First-principles data

* Ca2Au2Mg3ZnGa2 (No. 5): DFT-r2SCAN (remark: doubtful: the cell and its end members may not have kept one structure) ΔE_mix vs. I4mm CaAuZn2Ga and I4mm CaAuMg2Ga -8.700 meV atom⁻¹